First-principles data

With HSE06, we obtain for GaSiO3 in I41/a a calculated band gap of 4.58 eV.
With the study of adsorption in BEEF-vdW (on RPBE's structures), we obtain for the (0001) facet of Ni<sub>6</sub>ZnGa<sub>8</sub> in #148 (slab: large) a spread of the adsorption energy of H over BEEF-vdW's ensemble of 0.08 eV, a spread of the adsorption energy of CO over BEEF-vdW's ensemble of 0.15 eV and a spread of the adsorption energy of H less that of CO over BEEF-vdW's ensemble of 0.10 eV.
With r2SCAN, we obtain for Mg<sub>2</sub>Pd<sub>5</sub>Sn in #55 a net magnetic moment of 0.00 μB/atom.
Calculations on Al$_{15}$BiAg$_{16}$Se$_{8}$S$_{24}$ in P1 with HSE06 yield a net magnetic moment of 0.00 μB/atom.
Calculations on the neutral V<sub>Ni</sub> defect in Ni-diopside (CaNiSi<sub>2</sub>O<sub>6</sub>) (Ni-rich) with r2SCAN+U yield a formation energy of 6.00 eV.
Calculations on Sc2Ni2In in P4/mbm with r2SCAN yield a volume of 16.9 Å³/atom.
Calculations on SrLaMnNbO<sub>6</sub> in #7 with HSE06 (on a learned potential's structures, which DFT didn't relax again where its forces were small, with any size correction from that potential's own relaxations, and in HSE06's lattice) (remark: here with no correction for the supercell's size) yield a migration barrier for O by vacancies along the easiest path, by HSE06 of 0.86 eV.
With r2SCAN, we obtain for ordered AgAlSe<sub>1.5</sub>S<sub>0.5</sub> in #5 a volume of 23.7 Å³/atom.
With r2SCAN+rVV10, we obtain for the (111) surface of Ti5Sb3 in Pnma a work function of 4.06 eV.
Calculations on TbMn<sub>4</sub>Si<sub>2</sub> in #136 with r2SCAN yield a formation energy of -0.49 eV/atom.
Calculations on the (100) surface of La2Rh5B4 in Fmmm (slab: large) with RPBE yield an adsorption energy of CO by RPBE of -1.878 eV.
With r2SCAN+rVV10, without spin-orbit coupling, over all directions, we obtain for olivine-type Cd<sub>2</sub>GeO<sub>4</sub> in #62 a mean electron effective mass of 0.26 m_e. When Cd2GeO4 (amorphous) is measured, the electron mass is 0.33 m_e.